Computed values

With r²SCAN+rVV10, we obtain for Sn$_2$Se$_3$ (P$\bar{3}$m1, No. 164) a plasma frequency of 2.89 eV, an RMS Fermi velocity of 5.11 ×10⁵ m/s, a resistivity–mean free path product (ρλ) of 31.7 ×10⁻¹⁶ Ω m², a min. plasma freq. of 2.54 eV, a max. plasma freq. of 3.05 eV and a ρλ product along the best axis of 29.0 ×10⁻¹⁶ Ω m².